- MoY6O12 (space group R-3), +1.5% uniaxial strain along [11-20]: PET-MAD-S 1.6 (machine-learned potential) volume 13.6 Å³ per atom
- GaScIn2N4 (space group Cm): DFT-r2SCAN volume 11.5 Å³ per atom